DFT results

CuBaF3 (Pm-3m); PBE (remark: without LO-TO splitting); highest-frequency Γ mode without LO–TO splitting 344 1/cm
AlBN2 (#156); PBEsol; minimum optical phonon frequency ω_min at the Γ point (imaginary modes negative) 301.5 1/cm; average high-frequency dielectric constant 4.941; long-wavelength refractive index n∞ averaged over polarisation directions 2.223; extraordinary minus ordinary refractive index 0.007
W2MoO9 (P-3m1); HSE06@PBE; theoretical energy gap 1.94 eV
CrBr2 (#164); PET-OMat-S (machine-learned potential) (remark: doubtful: it includes the strain energy of another functional's geometry); total energy with respect to the P42/mnm structure 21.65 meV per atom
Ti3CaBa2O9 (#65), +2.4% shear strain between [001] and [100]; AM05; theoretical energy gap 1.71 eV
NiSbS3, 2D form; PBEsol (remark: doubtful: the gap is so narrow that the bands may be crossed or inverted); theoretical minimum direct band gap 0.426 eV
Hg4SSe2Te (P3m1); AM05 (remark: doubtful: it includes the strain energy of another functional's geometry); formation energy from the elements -0.25 eV atom⁻¹
Pd2LaAs2 (#123); r2SCAN; mean atomic volume 19.9 Å^3/atom
Sn2CuCdO6 (#146); PBE (remark: without LO-TO splitting); highest-frequency Γ mode without LO–TO splitting 557 1/cm
hcp Al; r2SCAN; near-Fermi-level density of states (DOS, window half-width ≈ 0.2 eV) 0.385 states/eV per atom; Fermi velocity averaged over the Fermi surface 15.26 10⁵ m/s
Ba5V3Ni2O15 (P-3m1); PBE+U; net spin moment 0.12 μB/atom
Ni9Fe12V2B6 (#225); PBE; formation energy from the elements -0.21 eV atom⁻¹
ZnNi (#187); MACE-MPA-0 (machine-learned potential); formation energy from the elements -0.15 eV atom⁻¹
Ti2SrBaO6 (#123), +3% biaxial strain in the (001) plane, other dimensions held; PBEsol; effective mass of electrons 0.59 m0
ordered Mg0.5Zn0.5O (#160), +1.2% uniaxial strain along [11-20]; PBE; mean atomic volume 12.3 Å^3/atom
NbAg (Cmmm); PBE; near-Fermi-level density of states (DOS, window half-width ≈ 0.2 eV) 0.758 states/eV per atom; Fermi velocity averaged over the Fermi surface 5.424 10⁵ m/s; G_VRH 41.82 GPa; Young's modulus (Voigt–Reuss–Hill average) 113.8 GPa
NaCaAsO4 (Pnma), +3% biaxial strain in the (001) plane; B3LYP; theoretical energy gap 5.61 eV
Co2NF (#160); r2SCAN; theoretical energy gap 0.00 eV
Cu8Ca3 (#229); MACE-MPA-0 (machine-learned potential); G_VRH 30.87 GPa; Young's modulus (Voigt–Reuss–Hill average) 79.38 GPa; c11 97.64 GPa; c12 43.80 GPa; c44 33.83 GPa; Hill-averaged Poisson ratio 0.286
GeSi2 (#8), at 2 GPa; HSE06; theoretical energy gap 0.95 eV
WVC2 (#187); PET-MAD-S 1.6 (machine-learned potential); G_VRH 92.10 GPa; Young's modulus (Voigt–Reuss–Hill average) 246.6 GPa; Hill-averaged Poisson ratio 0.339; longitudinal wave speed cL in a polycrystal 6.331 km/s; transverse wave speed cT in a polycrystalline solid 3.125 km/s; ΘD (elastic) 464.2 K
Hf2Cr3Si (P63/mmc); PBE; largest on-site spin moment 0.000 Bohr magnetons
NbNa3O8 (#121), -2% biaxial strain in the (001) plane; PW91; effective mass of electrons 1.28 m0
Janus SnSSe; r²SCAN+D3(BJ)-ATM; effective mass of electrons 0.38 m0
rock-salt CdO, on the lattice of CaO; PBE; longitudinal wave speed cL in a polycrystal 4.602 km/s; transverse wave speed cT in a polycrystalline solid 2.294 km/s; ΘD (elastic) 316.7 K; vs measured: unstrained CdO (Fm-3m): Debye temperature 450 K
AlFeBi2O6 (#146), -1.5% uniaxial strain along [0001], other dimensions held; PBE (remark: not the ground state); theoretical energy gap 0.99 eV
NbTa2N3 (#44), +2.4% biaxial strain in the (001) plane; PBEsol; mean atomic volume 11.6 Å^3/atom
B4PAs2Sb (#160); GFN1-xTB (tight binding); minimum optical phonon frequency ω_min at the Γ point (imaginary modes negative) 81.84 1/cm
PdPt3Si4 (#6), +1.2% biaxial strain in the (100) plane; PBE; near-Fermi-level density of states (DOS, window half-width ≈ 0.2 eV) 0.237 states/eV per atom; E(ε) − E(0) 3.930 meV per atom; mean in-plane normal stress in the tension-positive convention 3.175 GPa
PdTe2 (P-3m1); PBEsol; near-Fermi-level density of states (DOS, window half-width ≈ 0.2 eV) 0.491 states/eV per atom
211 MAX phase AlZr2C, -2% biaxial strain in the (0001) plane; MACE-MPA-0 (machine-learned potential); E(ε) − E(0) 11.66 meV per atom; mean in-plane normal stress in the tension-positive convention -5.484 GPa
Nb2TaN3 (#71); PBEsol; mean atomic volume 10.5 Å^3/atom